At the r2SCAN+U+rVV10 level, CrCaKCl6 (P-31c) shows a mean Bader charge (K) of 0.87 e, a mean Bader charge (Ca) of 1.60 e, a mean Bader charge (Cr) of 1.68 e and a mean Bader charge (Cl) of -0.69 e.

According to r2SCAN meta-GGA, BaScPuO6 (P-31c) has an effective density of valence states at 300 K of 7.6e+19 per cm³, a distance to the next valence band of its spin of 0.09 eV and a distance to the valence top of the other spin of 0.14 eV.

According to r2SCAN meta-GGA, FeZr3N (Cmcm) has a mean Bader basin volume (Zr) of 15.5 Å³, a mean Bader basin volume (Fe) of 22.9 Å³ and a mean Bader basin volume (N) of 12.5 Å³.

At the r2SCAN meta-GGA level, PdCoCa2N (P4/mmm) shows a bulk modulus of 83 GPa.

According to r2SCAN meta-GGA, Al4Ni3Co (P4/mmm) has a Curie Weiss temperature of 166 K.

According to r2SCAN meta-GGA, Ru2NiLa6 (C2/m) has a mean Bader charge (La) of 0.88 e, a mean Bader charge (Ni) of -1.54 e and a mean Bader charge (Ru) of -1.87 e.

At the HSE06 hybrid DFT level, PtTi3Se6 (R-3) shows a computed band gap of 0.00 eV.

At the r2SCAN meta-GGA level, Sr3N2 (Ia-3) shows a mean Bader basin volume (Sr) of 21.2 Å³ and a mean Bader basin volume (N) of 25.8 Å³.